DFT results

the gas-phase reaction AlCl2(OEt) → AlCl2 + OEt; a collision-limit estimate on ωB97M-V//PBE0-D3(BJ) (remark: not checked against measurements); log10 k∞ (s⁻¹), upper bound, 200 °C: -32.8; log10 k∞ (s⁻¹), upper bound, 300 °C: -23.7; log10 k∞ (s⁻¹), upper bound, 400 °C: -17.3
gas-phase reaction [Zn(NHtBu)2]2 → 2 Zn(NHtBu)2; a collision-limit estimate on ωB97M-V//PBE0-D3(BJ) (remark: not checked against measurements); log10 k∞ (s⁻¹), upper bound, 200 °C: 3.7; log10 k∞ (s⁻¹), upper bound, 300 °C: 6.8; log10 k∞ (s⁻¹), upper bound, 400 °C: 9.0
the gas-phase reaction HfCl3(acac) → HfCl3 + acac, acac: acetylacetonato; a collision-limit estimate on r2SCAN-D4//PBE0-D3(BJ) (remark: not checked against measurements); log10 k∞ (s⁻¹), upper bound, 200 °C: -37.2; log10 k∞ (s⁻¹), upper bound, 300 °C: -27.2; log10 k∞ (s⁻¹), upper bound, 400 °C: -20.2
gas-phase reaction AlI2 → AlI + I; a collision-limit estimate on PBE0-D3(BJ) (remark: not checked against measurements); log10 k∞ (s⁻¹), upper bound, 200 °C: -4.4; log10 k∞ (s⁻¹), upper bound, 300 °C: -1.0; log10 k∞ (s⁻¹), upper bound, 400 °C: 1.4
the gas-phase reaction [Ag(NMe2)]2 → 2 Ag(NMe2); a collision-limit estimate on ωB97M(2)//PBE0-D3(BJ) (remark: not checked against measurements); log10 k∞ (s⁻¹), upper bound, 200 °C: -3.6; log10 k∞ (s⁻¹), upper bound, 300 °C: 0.4; log10 k∞ (s⁻¹), upper bound, 400 °C: 3.2
the gas-phase reaction Hf(NMe2)3(Me-amd) → Hf(NMe2)3 + Me-amd, Me-amd: N,N'-dimethylacetamidinato; a collision-limit estimate on PBE0-D3(BJ) (remark: not checked against measurements); log10 k∞ (s⁻¹), upper bound, 200 °C: -29.8; log10 k∞ (s⁻¹), upper bound, 300 °C: -21.1; log10 k∞ (s⁻¹), upper bound, 400 °C: -15.0
the gas-phase reaction WO2Cl2 → WO2Cl + Cl; a collision-limit estimate on CCSD(T)//PBE0-D3(BJ) (remark: not checked against measurements); log10 k∞ (s⁻¹), upper bound, 200 °C: -30.8; log10 k∞ (s⁻¹), upper bound, 300 °C: -22.4; log10 k∞ (s⁻¹), upper bound, 400 °C: -16.5
gas-phase reaction BiHMe2 → BiMe2 + H; a collision-limit estimate on ωB97M-V//PBE0-D3(BJ) (remark: not checked against measurements); log10 k∞ (s⁻¹), upper bound, 200 °C: -10.7; log10 k∞ (s⁻¹), upper bound, 300 °C: -6.0; log10 k∞ (s⁻¹), upper bound, 400 °C: -2.7
the gas-phase reaction CH2Cl2 → CH2Cl + Cl; a collision-limit estimate on ωB97M-V//PBE0-D3(BJ) (remark: not checked against measurements); log10 k∞ (s⁻¹), upper bound, 200 °C: -19.3; log10 k∞ (s⁻¹), upper bound, 300 °C: -12.9; log10 k∞ (s⁻¹), upper bound, 400 °C: -8.3
gas-phase reaction NbMe5 → NbMe4 + Me; a collision-limit estimate on CCSD(T)//PBE0-D3(BJ) (remark: not checked against measurements); log10 k∞ (s⁻¹), upper bound, 200 °C: -3.0; log10 k∞ (s⁻¹), upper bound, 300 °C: 0.8; log10 k∞ (s⁻¹), upper bound, 400 °C: 3.5
the gas-phase reaction Ir(Me-amd)(C2H4)2 → Ir(C2H4)2 + Me-amd, Me-amd: N,N'-dimethylacetamidinato; a collision-limit estimate on CCSD(T)//PBE0-D3(BJ) (remark: not checked against measurements; the program warned about an electronic state); log10 k∞ (s⁻¹), upper bound, 200 °C: -20.8; log10 k∞ (s⁻¹), upper bound, 300 °C: -13.6; log10 k∞ (s⁻¹), upper bound, 400 °C: -8.6
gas-phase reaction ReCp(CO)2(PH3) → ReCp(CO)(PH3) + CO; a collision-limit estimate on CCSD(T)//PBE0-D3(BJ) (remark: not checked against measurements; a ground state's spin is unsure); log10 k∞ (s⁻¹), upper bound, 200 °C: -13.3; log10 k∞ (s⁻¹), upper bound, 300 °C: -7.7; log10 k∞ (s⁻¹), upper bound, 400 °C: -3.9
gas-phase reaction ZnMe(NMe2) → Zn(NMe2) + Me; a collision-limit estimate on ωB97M(2)//PBE0-D3(BJ) (remark: not checked against measurements); log10 k∞ (s⁻¹), upper bound, 200 °C: -17.7; log10 k∞ (s⁻¹), upper bound, 300 °C: -11.4; log10 k∞ (s⁻¹), upper bound, 400 °C: -7.0
the gas-phase reaction [BH2F]2 → 2 BH2F; a collision-limit estimate on CCSD(T)//PBE0-D3(BJ) (remark: not checked against measurements); log10 k∞ (s⁻¹), upper bound, 200 °C: 12.3
gas-phase reaction Zn(SiH3)Cl → Zn(SiH3) + Cl; a collision-limit estimate on ωB97M(2)//PBE0-D3(BJ) (remark: not checked against measurements); log10 k∞ (s⁻¹), upper bound, 200 °C: -32.7; log10 k∞ (s⁻¹), upper bound, 300 °C: -24.0; log10 k∞ (s⁻¹), upper bound, 400 °C: -17.9
gas-phase reaction CrCl2 → CrCl + Cl; a collision-limit estimate on r2SCAN-D4//PBE0-D3(BJ) (remark: not checked against measurements); log10 k∞ (s⁻¹), upper bound, 200 °C: -25.3; log10 k∞ (s⁻¹), upper bound, 300 °C: -18.2; log10 k∞ (s⁻¹), upper bound, 400 °C: -13.1